Computed values

* reaction Ru(PhEt)(chd)* → Ru(cyclo[CH2CHCHCHCHCH])(PhEt)* + H* on Ru(0001) precovered with 0.6 PhEt per nm², 1.59 nm² cell, PhEt: ethylbenzene, chd: 1,3-cyclohexadiene: rev-vdW-DF2 C-H distance in the transition state (breaking bond) 1.57 Å, magnitude of the transition state's imaginary frequency (rigid slab) 866 cm-1, net Bader charge on the adsorbate in the transition state -0.15 e, zero-point correction to the forward barrier -0.12 eV